According to MACE-MPA-0 (machine-learned potential), TiTaCAl in R3m, #160 has a formation enthalpy of -0.62 eV per atom. According to PET-OMat-S (machine-learned potential), GaB7N4P4 in Pmm2 (remark: doubtful: it includes the strain energy of another functional's geometry) has a formation enthalpy of -0.33 eV per atom.